Task: estimate the r2SCAN result for vacancy-mediated Si diffusion in niobium carbide (NbC) (Fm-3m) (on Nb's site, paired with a vacancy of Nb).
Answer: Bader charge of Si in the lowest-energy configuration 2.55 e, m_Si, lowest-energy state 0 μB, defect-induced volume change upon relaxation, lowest-energy state -6.5 Å³ and minimum Si-C distance in the ground state 1.95 Å

Task: estimate the r2SCAN result for vacancy-mediated Si diffusion in IrAl (Pm-3m) (on Ir's site, paired with a vacancy of Ir).
Answer: Q_B(Si, TS) from Bader charge analysis 1.80 e, Si magnetic moment at the saddle point 0 μB, defect relaxation volume in the saddle-point configuration 6.2 Å³, shortest Si-Ir interatomic distance at the saddle point 2.13 Å and shortest Si-Al interatomic distance at the saddle point 2.55 Å

Q: What does r2SCAN give for S on O's site next to Zr on Si's site in α-quartz SiO2 (P3221) (charge +2)?
A: The Bader charge on a single Si atom at 4.9 Å from the defect centre is 3.21 e and the Bader charge on a single Si atom at 5.2 Å from the defect centre is 3.23 e.

Q: What does r2SCAN on r2SCAN+rVV10 geometries give for a Si atom (bonded to 2 Cl, and to 3 Mo of the surface) of intact adsorbed SiCl2 on bare Mo(110) surface (coverage 0.89 per nm²) (remark: at best metastable, as a reacted form is lower)?
A: The ground-state partial charge on Si from Bader analysis is 0.72 e, the final-state Bader charge of Si, including the core-hole charge is 0.12 e and the gain in QTAIM electron population of the adsorbate due to the core hole (exaggerates the charge transfer) is 1.21.